First-principles data

H/Si(100)-(2×1) with H-Si-Si-H dimers, etch step (*Si)2(*SiH)SiF + HF(g) + H2O(g) → (*Si)2SiF2 + *SiH2 + H2O(g) (HF breaking the Si-Si dimer bond, with H2O as the proton's relay; biaxially strained by +2%), lateral cell size: 1.23 nm²
functional: r2SCAN+rVV10
remark: not checked against measurements
co-adsorption energy of both molecules before reaction (negative if bound): -0.95 eV